Simulation summary

1. TcMn6Os [P-6m2]: DFT (PBEsol) incompressibility 326 GPa
2. Ag10W3O14 [P2]: DFT (r2SCAN) calculated lowest direct bandgap 0.70 eV, bandgap calculated with spin–orbit coupling (SOC) 0.58 eV
3. YPtCrO5 [P2_12_12_1]: r2SCAN+U maximum local moment m_max 2.39 μB, saturation magnetic polarisation Js 0.00 T, magnetic energy difference ΔE = E_other − EFM (lowest-energy other order) -1 meV per magnetic atom
4. BaC2 [R-3m]: DFT (r2SCAN) (remark: the magnetic order is undecided) maximum local moment m_max 0.04 μB, saturation magnetic polarisation Js 0.03 T, modulus of the electron spin polarization P(EF) 35 %
5. Sr4CoN3 [Pmmm]: DFT (r2SCAN) magnetic moment per atom 0.01 μB per atom
6. InSn [P6/mmm]: r2SCAN+rVV10 heat of formation 0.04 eV atom⁻¹
7. BeB10CAs2 [Cm]: r2SCAN+rVV10 shear modulus μ 170 GPa, elastic modulus 390 GPa
8. ScTi2Mn [Immm]: DFT (r2SCAN) heat of formation 0.04 eV atom⁻¹